Simulation summary

compound; system; functional; minimum interatomic distance between O of the adsorbed molecule and Ti of the substrate surface [Å]; net Bader charge of the adsorbed molecule [e]
clean (100) surface of TiN; methanesulfonic acid adsorbed, lateral cell area: 1.16 nm²; r2SCAN+rVV10; 2.34; -0.06